crystal	space group	system	functional	remark	ionization energy [eV]
tetragonal LiErO2	-	(101) surface plane, terminated by Li over O, from the bulk band edges	HSE06	4f levels left out	6.6
La5Gd3O12	P1	(001) surface plane, terminated by La3GdO6 over LaO2 and La2O, from the bulk band edges	r2SCAN	-	4.5
Sc2V2O7	P-1	(001) surface plane, terminated by O over ScO, from the bulk band edges	HSE06	-	5.6
zirconium(IV) molybdate (ZrMo2O8)	P-3m1	(0001) surface plane, terminated by O over Mo, from the bulk band edges	HSE06	-	9.9
ordered BeTe0.6Se0.4	I-4m2	(100) surface plane, terminated by Be5Te3Se2 over Be5Te3Se2, from the bulk band edges	r2SCAN	-	5.5
anti-Ruddlesden–Popper Ba4As2O	I4/mmm	(001) surface plane, terminated by Ba over As, from the bulk band edges	r2SCAN+rVV10	-	3.2
CsMnHP3O10	C2	(100) surface plane, terminated by half a plane of O over P, O, half a plane of O and O, from the bulk band edges	r2SCAN+U	-	8.4
MgCdSi2P4	I-4	(110) surface plane, terminated by P over CdSi, from the bulk band edges	r2SCAN	-	5.8
AgCuCdSiTe4	I-4	(001) surface plane, terminated by half a plane of AgCu over 2 Te, from the bulk band edges	r2SCAN+rVV10	-	4.6
quadruple perovskite CaCu3Mn4O12	Im-3	(310) surface, ending in O over CuMn2 (out of Cu2Mn2) and O, from the bulk band edges	HSE06	-	6.2
Mg6GeO8	Fm-3m	(100) surface plane, terminated by Mg2GeO4 over O, from the bulk band edges	HSE06	-	7.1
BaCu2SnSeS3	P1	(110) surface plane, terminated by SeS over Cu, from the bulk band edges	r2SCAN+rVV10	-	5.3